DFT results

According to DD-RSH-CAM, vanadium incorporated on the bismuth sublattice in BiSbTe3 in P2/m (alloy with ordered site occupancies) (remark: this charge state isn't settled) has a r_min(V–Te), charge state q = -1 of 2.92 Å and a V off-site displacement, q = -1 of 0.24 Å.